| Formula | Case | Method | Average distance from tin to the coordinated amino nitrogen [Å] | Sn–O(ligand carboxyl) bond distance (mean) [Å] | Average Sn–OH bond length [Å] | Mean Sn–O(H2O) bond length [Å] | Number of solute–outer water hydrogen bonds with the solute as donor | no. of H-bonds accepted from outer H₂O |
|---|---|---|---|---|---|---|---|---|
| [Sn(C₂H₄NO₂)(OH)(H₂O)] species in an aqueous medium | seesaw, singlet, ligand bound by 1 amine N and 1 carboxyl O; ligand, in any protonation state: glycinate | B3LYP-D4/C-PCM with 12 explicit outer waters | 2.312 | 2.365 | 2.128 | 2.498 | 4 | 5 |